AgAsO<sub>4</sub>Pb in P-1 by r²SCAN → lowest optical phonon at the zone centre (negative if imaginary) 44.51 cm⁻¹, mean electronic relative permittivity 4.450, long-wavelength refractive index (mean over directions) 2.110
Hg<sub>5</sub>Se<sub>3</sub>Te<sub>2</sub> in Imm2 by GGA-PBEsol → lowest optical phonon at the zone centre (negative if imaginary) 17.85 cm⁻¹
CaMgSe<sub>2</sub> in Cmcm by GGA-PBEsol → lowest optical phonon at the zone centre (negative if imaginary) 58.89 cm⁻¹, mean electronic relative permittivity 5.749, long-wavelength refractive index (mean over directions) 2.398
ScZrSi2As2 in P4mm by DFT-LDA → lowest optical phonon at the zone centre (negative if imaginary) 85.06 cm⁻¹
Au<sub>3</sub>Ba<sub>2</sub>Pb in Pmm2 by PET-MAD-S 1.6 (machine-learned potential) → lowest optical phonon at the zone centre (negative if imaginary) 37.15 cm⁻¹
scandium aluminate in Pmc2<sub>1</sub> by GGA-PBEsol → lowest optical phonon at the zone centre (negative if imaginary) 124.7 cm⁻¹, mean electronic relative permittivity 4.329, mean lattice thermal conductivity at 300 K 4.740 W/(m K), mean lattice thermal conductivity at 300 K with a single isotope of each element 4.742 W/(m K), long-wavelength refractive index (mean over directions) 2.081
Ge<sub>3</sub>SiTi<sub>2</sub> in P3m1 by GGA-PBEsol → lowest optical phonon at the zone centre (negative if imaginary) -48.64 cm⁻¹
Cd4Zn2Se5Te in P3m1, at 0.5 GPa by Stillinger-Weber (force field) → lowest optical phonon at the zone centre (negative if imaginary) 31.08 cm⁻¹
Cd<sub>3</sub>SeTe<sub>3</sub>Zn in R3m, (10-10)-plane biaxial strain: -1.5% by Stillinger-Weber (force field) → lowest optical phonon at the zone centre (negative if imaginary) 39.51 cm⁻¹
BaSiF6 in R-3m by r²SCAN → lowest optical phonon at the zone centre (negative if imaginary) -25.93 cm⁻¹, mean electronic relative permittivity 2.163, long-wavelength refractive index (mean over directions) 1.471, birefringence (extraordinary less ordinary index) 0.025
scandium vanadate in Cmcm by HSE → lowest optical phonon at the zone centre (negative if imaginary) 144.0 cm⁻¹
A15 IrMo<sub>3</sub>, uniaxial strain ε = +1% along [111] by r²SCAN → lowest optical phonon at the zone centre (negative if imaginary) 83.43 cm⁻¹
Cd<sub>3</sub>HgS<sub>3</sub>Te in R3m by LC-ωPBE → lowest optical phonon at the zone centre (negative if imaginary) 35.66 cm⁻¹
CdPbGeO4 in Pmc21, +1.6% biaxial strain in the (100) plane by r²SCAN → lowest optical phonon at the zone centre (negative if imaginary) 62.83 cm⁻¹
GaYZn in P6<sub>3</sub>mc, pressurized to 8 GPa by GGA-PBEsol → lowest optical phonon at the zone centre (negative if imaginary) 128.3 cm⁻¹
PtS<sub>3</sub>SeTi in P3m1, (0001)-plane biaxial strain: +0.8% by rVV10 → lowest optical phonon at the zone centre (negative if imaginary) 34.72 cm⁻¹
CuInSb<sub>2</sub> in Cmmm by PET-OMAD-S (machine-learned potential) → lowest optical phonon at the zone centre (negative if imaginary) 45.72 cm⁻¹
boron phosphide in P4<sub>2</sub>/mnm by GFN1-xTB (tight binding) → lowest optical phonon at the zone centre (negative if imaginary) 70.08 cm⁻¹
Mn<sub>2</sub>OsSi in Pmmm, +2.4% biaxial strain parallel to (100), zero out-of-plane strain by r²SCAN (remark: doubtful: the run may have ended in a false, metastable or unconverged electronic or spin state) → lowest optical phonon at the zone centre (negative if imaginary) 63.08 cm⁻¹
Cu2Ag in P4/nmm by PET-OMat-S (machine-learned potential) → lowest optical phonon at the zone centre (negative if imaginary) 51.58 cm⁻¹
Al<sub>3</sub>Pt<sub>4</sub>Ti in P4/mmm by PET-OMat-S (machine-learned potential) → lowest optical phonon at the zone centre (negative if imaginary) -63.41 cm⁻¹
SiSn in P6<sub>3</sub>mc, (0001)-plane biaxial strain: -0.5% by GGA-PBEsol → lowest optical phonon at the zone centre (negative if imaginary) 34.74 cm⁻¹
BeSSe<sub>4</sub>Zn<sub>4</sub> in R3m by PET-OMat-S (machine-learned potential) → lowest optical phonon at the zone centre (negative if imaginary) 40.93 cm⁻¹
BPd<sub>2</sub> in C2/m by SevenNet-0 (machine-learned potential) (remark: doubtful: it relaxed to a cell whose proportions differ from the given one's by over 8%) → lowest optical phonon at the zone centre (negative if imaginary) 15.65 cm⁻¹